| Crystal | Space group | System | Functional | Remark | E$_{site}$ (cubic stacking, 0.3 Å from the fault midplane toward the anion face) [eV] | Site energy at 2.2 Å from the fault center toward the cation face (cubic stacking) [eV] |
|---|---|---|---|---|---|---|
| hexagonal silicon carbide | #186 | substitutional Al on the C site at the (4,1) stacking fault on the (0001) plane, polytype: 4H, Zhdanov order: toward the Si face, charge: -1, reference: same defect at the bulk cubic site on the polar fault's lower-energy side | PBEsol on rescaled r²SCAN geometries (VASP) | not checked against measurements; uncertain by about 0.005 eV from the potential step across the fault | -0.052 | -0.145 |